r²SCAN+rVV10 with HSE06 band edges predicts that the point defect Sb(Se) in barium triselenide (P-42_1m) (site 2c at 0 0.5 0.17) has a 0–0 transition energy for electron capture starting from charge state 0 of 1.02 eV, a Franck–Condon relaxation energy on electron trapping by the 0 charge state of 0.41 eV, an average phonon energy for electron capture in charge state 0 of 14 meV, a lower limit on the Huang–Rhys factor for electron capture by a center of charge 0 of 28.8, a classical NMP barrier (e⁻ capture, initial charge state 0) of 0.23 eV and an emission maximum assuming radiative electron capture by a center of charge 0 of 0.61 eV.